Simulation summary

DFT-r2SCAN gives orthorhombic CuPSe (011) (Pnma, orthorhombic) (top layer CuP, then Se) a surface energy σ of 0.35 J/m². DFT-r2SCAN gives a neutral Ge-site vacancy in chalcopyrite MgGeP2 (Ge-rich) (remark: ends as P on Ge's site beside a vacancy of P) an E_form of 2.09 eV. DFT-r2SCAN gives NiAs-type CrSe (P63/mmc, hexagonal) a minimum chromium–selenium bond distance d_min of 2.68 angstrom. r²SCAN+rVV10 predicts that tetragonal Ag2CuTaTe4 (100) (P-42m, tetragonal) (top layer half a layer of Ag, then 2 Te, from the bulk band edges) has a conduction band minimum below the vacuum level of 3.05 eV. r²SCAN with HSE06 band edges predicts that Zr on Sm's site in RbSmO2 (R-3m) (remark: further charges may be stable; 4f levels left out) has a transition level ε(+/0) measured from the VBM of 4.65 eV and a transition level ε(+/0) measured down from the CBM of 0.28 eV. r²SCAN with HSE06 band edges gives a substitutional N impurity at the S site in tetragonal Ga2SiS (I-42d, tetragonal) a transition level ε(0/-) measured from the VBM of 0.04 eV and a transition level ε(0/-) measured down from the CBM of 2.07 eV. DFT-HSE06 gives a substitutional F impurity at the O site in rhombohedral K3B6O10Br (R3m, rhombohedral) (crystallographic site 9b, atomic coordinates (0.22, 0.78, 0.49)) a transition level ε(+/-) measured from the VBM of 4.52 eV and a transition level ε(+/-) measured down from the CBM of 2.13 eV. DFT-r2SCAN gives the (111) surface of half-Heusler MgPtSb (F-43m) (ending in Sb over Pt and, on the other side, ending in Mg over Pt) an avg. surface energy γs of 0.90 J/m² and a mean direction-averaged surface stress (tensile positive) of -0.7 N/m.